At the r2SCAN shifted to the HSE06 gap level, Y2(CN2)3 (yttrium carbodiimide) [C2/m, monoclinic] shows a photon energy hν at the 1 per micron onset of direct absorption of 3.78 eV, a calculated absorption onset relative to the band gap of 0.21 eV, a photon energy hν at the 10 per micron onset of direct absorption of 4.93 eV, a direct-transition absorption coefficient α(589 nm) of 0.00 per μm and an ideal solar conversion efficiency of a 0.5 micron thick PV cell without phonon-assisted absorption of 0.3 %.
At the r2SCAN shifted to the HSE06 gap level, CsMnSe2O8 [C2/m, monoclinic] shows a long-wavelength limit of the optical refractive index n∞ of 1.72, an electronic contribution to the dielectric constant of 2.96, a 589 nm refractive index of 1.75, a birefringence Δn at long wavelengths of 0.057, a Δn(589 nm) of 0.062 and an Abbe number (νd) of 30.
According to r²SCAN, Pt8PdCa2Sr [R-3m, rhombohedral] has a σ_abs/V for a small spherical nanoparticle in water at λ = 400–700 nm of 18 μm²/μm³ and a σ_abs/V for a small spherical nanoparticle in water at λ = 700–1350 nm of 4.0 μm²/μm³.
According to r²SCAN, Pb3Zr5S [P63/mcm, hexagonal] has an interband ε2 at 0.5 eV of 56, an interband ε2 at 0.75 eV of 40, an interband ε2 at 1 eV of 23, an interband ε2 at 1.25 eV of 22, an interband ε2 at 1.5 eV of 22 and an interband ε2 at 2 eV of 18.
At the r²SCAN level, FrCmO2 [P63/mmc] shows an electron mass m* in the basal (ab) plane of 0.38 m_e and an effective electron mass in the c direction of 0.80 m_e.
According to r²SCAN, RbSn2As3O12 [R-3c, rhombohedral] has a number of electrons in occupied 4s states per As atom of 0.5, a barycentre of the filled part of the As 4s band referenced to the valence band edge Ev of -8.54 eV, a number of electrons in occupied 4p states per As atom of 1.2, a barycentre of the filled part of the As 4p band referenced to the valence band edge Ev of -4.50 eV, a number of electrons in occupied 2p states per O atom of 5.0 and a barycentre of the filled part of the O 2p band referenced to the valence band edge Ev of -2.11 eV.
At the r2SCAN+rVV10 level, Bi3CuBa [Pmn21, orthorhombic] shows an elastic tensor component C11 of 80.6 GPa, an elastic tensor component C12 of 40.2 GPa, an elastic tensor component C13 of 34.8 GPa, an elastic tensor component C22 of 57.8 GPa, an elastic tensor component C23 of 43.5 GPa and an elastic tensor component C33 of 68.7 GPa.
At the r2SCAN+U level, CrSO4 [Cmcm, orthorhombic] shows a Curie–Weiss temperature of -18 K.
According to r²SCAN, PtIrVNb [Pmmm, orthorhombic] has a size of the V NMR quadrupolar coupling CQ of 0.378 MHz and a position of the highest-frequency peak in the vanadium NQR spectrum of 0.075 MHz.
At the r²SCAN level, Co6VSi [P4/mmm, tetragonal] shows a magnetic moment at the V site of -1.33 μ_B and a magnetic moment at the Si site of -0.04 μ_B.
At the r²SCAN level, PtRhMg4La2 [Amm2, orthorhombic] shows a dNN(Mg–Rh) of 2.75 angstrom, a dNN(La–Rh) of 2.76 angstrom, a dNN(Mg–Pt) of 2.80 angstrom and a dNN(La–Pt) of 2.96 angstrom.
According to r2SCAN+rVV10 shifted to the HSE06 gap, Al(HPO4)(H2PO4)·H2O [P21/c] has a photon energy hν at the 1 per micron onset of direct absorption of 8.68 eV, a calculated absorption onset relative to the band gap of 0.94 eV, a photon energy hν at the 10 per micron onset of direct absorption of 9.55 eV, a direct-transition absorption coefficient α(589 nm) of 0.00 per μm and an ideal solar conversion efficiency of a 0.5 micron thick PV cell without phonon-assisted absorption of 0.0 %.
At the r²SCAN level, HfCo4P2 [P42/mnm] shows a largest magnetic moment from the spin density integrated over an atomic sphere of 1.13 μ_B, an average spin splitting within 1 eV below the valence band maximum of 0.027 eV, an average spin splitting in the lowest 1 eV of unoccupied states of 0.027 eV, a maximal spin polarization P of the charge current of 0.0 % and an energy difference E_non-AM − EAM between the most stable non-altermagnetic and altermagnetic orders of 8.5 meV per magnetic atom.
According to r2SCAN+rVV10 shifted to the HSE06 gap, OsBr6Cl2 [P21/c, monoclinic] has a refractive index along the b axis at 589 nm of 2.22, a RI at 589 nm (vibration direction 21° from a) of 2.37 and a refractive index at 38° from [001] at a wavelength of 589 nm of 3.42.
At the r²SCAN level, Hf4O [Fdd2, orthorhombic] shows a real part of the dielectric function at 633 nm of 5.7 and an imaginary relative permittivity (2nk) at 633 nm of 22.
According to r2SCAN + spin-orbit coupling, Al2CuSe3I [Cm, monoclinic] has a SOC-induced valence-band spin splitting of 0.00 meV, a coefficient α of the SOC-induced valence-band spin splitting of 0.09 eV Å, a spin-orbit-induced spin splitting in the conduction band of 0.00 meV and a conduction-band spin-splitting coefficient α of 0.06 eV Å.